Task: estimate the LAK on r2SCAN geometries result for an In atom (bonded to 5 O and 1 H; to 6 O without the defect; 2.25 Å from the defect) at an O vacancy holding one H (charge -1; as H on metal; the missing O was bonded to 3 In and 1 Ga; nearest metals Ga at 1.5 Å, Zn at 1.9 Å, Ga at 2.2 Å, Zn at 3.2 Å and Ga at 3.3 Å) in a-InGaZnO₄ (remark: such values missed their lab check, which had only other elements; a learned potential made the glass; metals trap two of the electrons, and in HSE06 such forms are almost never as stable as charge +1).
Answer: quadrupole coupling C_Q of ¹¹⁵In 84 MHz